First-principles data

With r²SCAN, we obtain for Pd interstitial migration in Nb2N (P-31m, #162) (remark: not checked against measurements; a lower, disordered structure isn't counted) a migration barrier within the (001) plane of 1.01 eV, a migration barrier in all three dimensions of 2.40 eV and a solution energy at the highest saddle point, relative to bulk Pd of 6.33 eV.
With HSE06 on r²SCAN geometries, we obtain for Ag migration by the interstitial mechanism in TiTaN2 (I41/amd) (an ordered alloy) (remark: not checked against measurements; a hybrid on so coarse a k-mesh is unreliable in a metal) a migration energy along [100] of 1.30 eV.
With r²SCAN, we obtain for the Ni adatom on Ni/Si-terminated δ-Ni2Si(101) (bulk-terminated, minimum-surface-energy termination) (remark: this method missed its lab check on pure metals' adatoms; may include the magnetism of the slab's underside; uses lower magnetic states in which it wasn't relaxed) a migration barrier along [010] of 0.60 eV, a total activation energy of diffusion (E_form + E_mig) in the [010] direction, stoichiometric crystal at 300 °C of 1.24 eV and a migration energy in the [010] direction referenced to the lowest metastable state on the path of 0.23 eV.
With GGA-PBEsol, we obtain for diffusion of the pair of substitutional Cl and a vacancy on Al sites along the Σ5 (310)[001] symmetric tilt grain boundary in CsCl-type NiAl (remark: not checked against measurements; a lower path may exist) a migration barrier along [001] of 1.40 eV.
Calculations on Zr diffusing by the vacancy mechanism in W2C (P-31m, #162) (replacing tungsten, with a tungsten-site vacancy as its partner) with optB86b-vdW on r²SCAN geometries (remark: not checked against measurements; activation energies built on it missed their lab check) yield a migration barrier within the (001) plane of 3.06 eV, an upper bound on the 3D migration barrier of 3.16 eV and a highest saddle-point energy for solute jumps, relative to the most stable solute–vacancy pair of 2.66 eV.
Calculations on diffusion of the pair of substitutional O and a vacancy on N sites along the Σ7 (21-30) twin boundary in WC-type TaN with r²SCAN (remark: not checked against measurements) yield a migration barrier along [0001] of 3.96 eV, a migration barrier along [4-510] of 5.16 eV, a lowest activation energy for migration along the boundary minus that in the bulk of -0.11 eV and a migration barrier in the easiest direction minus the bulk's, plus the segregation energy of -4.50 eV.
Calculations on diffusion of the pair of substitutional W and a vacancy on Rh sites along the Σ3 (111)[1-10] symmetric tilt grain boundary in CsCl-type RhAl with RPBE (remark: not checked against measurements; a path might leave an antisite behind) yield a migration barrier along [1-10] of 2.46 eV, a migration barrier along [11-2] of 2.46 eV, a lowest activation energy for migration along the boundary minus that in the bulk of -1.05 eV and a migration barrier in the easiest direction minus the bulk's, plus the segregation energy of -1.78 eV.
With RPBE on r²SCAN geometries, we obtain for Cr diffusing by the vacancy mechanism in IrAl (Pm-3m, #221) (replacing iridium, with an iridium-site vacancy as its partner) (remark: not checked against measurements; an upper bound; activation energies built on it missed their lab check) a migration barrier in all three dimensions of 4.40 eV and a highest saddle-point energy for solute jumps, relative to the most stable solute–vacancy pair of 2.57 eV.
With r²SCAN, we obtain for diffusion of the pair of substitutional P and a vacancy on Si sites along the (113) twin boundary in C54 TiSi2 (with a the shortest axis and c the longest) (remark: not checked against measurements) a migration barrier along [1-10] of 1.30 eV, a lowest activation energy for migration along the boundary minus that in the bulk of 0.68 eV and a migration barrier in the easiest direction minus the bulk's, plus the segregation energy of -1.08 eV.
With optB86b-vdW on r²SCAN geometries, we obtain for Ge interstitial migration in V2AlC (P63/mmc, #194) (remark: not checked against measurements) a migration barrier within the (001) plane of 0.17 eV, an upper bound on the 3D migration barrier of 5.47 eV and a solution energy at the highest saddle point, relative to bulk Ge of 3.49 eV.
Calculations on Zn diffusing by the vacancy mechanism in MoP (P-6m2, #187) (replacing phosphorus, with a phosphorus-site vacancy as its partner) with RPBE on r²SCAN geometries (remark: not checked against measurements; activation energies built on it missed their lab check) yield a migration barrier within the (001) plane of 1.82 eV, an upper bound on the 3D migration barrier of 4.27 eV and a highest saddle-point energy for solute jumps, relative to the most stable solute–vacancy pair of 1.28 eV.
Calculations on Ru interstitial migration in NiSi2 (Fm-3m, #225) with PBEsol on r²SCAN geometries (remark: not checked against measurements) yield a migration barrier in all three dimensions of 3.69 eV and a solution energy at the highest saddle point, relative to bulk Ru of 3.83 eV.